DFT results

compound; case; theory; remark; ²H C_Q [MHz]; asymmetry parameter η of the electric field gradient tensor
amorphous InGaZnO4 (cooled at 270 K/ps); "H atom (neighbours Ga at 1.79 Å (which has 4 O), In at 1.94 Å (4 O); nearest O at 2.53 and 2.64 Å) at an O vacancy holding one H (charge +1; as H on metal; the missing O was bonded to 2 In and 1 Ga; nearest metals Ga at 1.5 Å, In at 2.2 Å, In at 2.7 Å, Ga at 3.5 Å and Ga at 3.6 Å)"; LAK on r2SCAN geometries; "such values missed their lab check, which had only other elements; a learned potential made the glass"; 0.059; 0.18